r2SCAN predicts that GdLaO<sub>2</sub> (R-3m) has a theoretical bandgap energy of 0.00 eV.
r2SCAN gives FeGeLaSi (Cmcm) (remark: the magnetic order is undecided) a magnetization M of 0.00 μB/atom.
r²SCAN+rVV10 gives Cu<sub>2</sub>Ge<sub>2</sub>Te<sub>3</sub> (R3) a formation enthalpy of -0.06 eV/atom.
r²SCAN+rVV10 gives F<sub>2</sub>In (P2/m) (without spin polarization) a formation enthalpy of -2.51 eV/atom.